Calculated properties

crystal	space group	system	theory	remark	electron affinity [eV]
Al3As2Sb	P3m1	(11-20) surface, 4.1 Å film	GGA-PBEsol	-	3.79
PbBrI	R3m	sheet, 1 layer	rev-vdW-DF2	doubtful	4.01
orthorhombic MgGeN2	Pna21	(100) surface, 8.2 Å film	WC	-	3.20
rutile GeO2	P42/mnm	(001) surface, 8.7 Å film	GGA-PBEsol	-	6.38